Simulation summary

Within GGA-PBE, tungsten at the molybdenum position (W_Mo) in Ge1 Mo1 Si1 in No. 63 (12.5% W) is found to have a mean density of states in a window of roughly ±0.4 eV centred on EF of 0.196 states/eV per atom.